Within rigid-ion Morse (force field), monoclinic Zn4Sn3GeO12 (Cm) (remark: doubtful: the cell and its end members may not have kept one structure) is found to have an energy of mixing ΔE_mix (reference states: ZnGeO3 and ZnSnO3, both in space group Ibam) of 6.152 meV per atom.